formula	symmetry	case	functional	remark	result
Ge3Si	P-4m2	external pressure of 4 GPa	r2SCAN	-	volume 21.0 Å³ per atom
Ba6NaCd2In3	Immm	-1% biaxial strain in the (010) plane	PBEsol	without LO-TO splitting	top optical phonon 131 cm⁻¹
Ag2MgSnTe4	P-42m	-	PBEsol	without LO-TO splitting	top optical phonon 257 cm⁻¹
GaAl7Sb8	P3m1	-	PBEsol	-	hole mass (harmonic mean over directions) 0.175 m_e; shear modulus (Hill average) 28.57 GPa; Young's modulus (Hill average) 72.76 GPa; elastic constant C11 95.87 GPa; elastic constant C12 36.67 GPa
BaGa2Ni	R-3m	-	PBEsol+DMFT	-	largest lasting moment of a d shell in the paramagnet 0.055 μB; largest instantaneous moment of a d shell 0.968 μB; mass enhancement of the quasiparticles 1.085
BaSrTa4O12	P2/m	-	HISS	-	theoretical band gap 5.39 eV
Ru5GeSi4	P4/mmm	-	LDA	-	theoretical band gap 0.00 eV
Si3Ge2Sn	P3m1	-	r2SCAN	-	energy of formation 0.09 eV per atom